We ran r²SCAN molecular dynamics on the recoil ejection of HfF from the surface of m-HfO2(-111) surface, modified from bare by replacing O with 2 F (0.8 nm⁻²) (collective outward surface-normal recoil of 22.75 eV on HfF with its co-shared ligands, 6 Hf-O and 2 F-Hf substrate bonds, Hf 1.59 Å below the highest atom, 1.31 nm² cell, 0 K, one trajectory, ejecta = kicked atoms and ligands that came along, less those that separated) (remark: may be off, as the trajectory didn't conserve energy well) and found that its rise of the departing fragment (at 101.75 fs) is 3.52 Å, its rise of the departing fragment (at 127.65 fs) is 4.03 Å, its rise of the departing fragment (at 153.57 fs) is 4.51 Å, its rise of the departing fragment (at 183.97 fs) is 5.02 Å, its rise of the departing fragment (at 218.18 fs) is 5.51 Å and its rise of the departing fragment (at 256.99 fs) is 6.04 Å.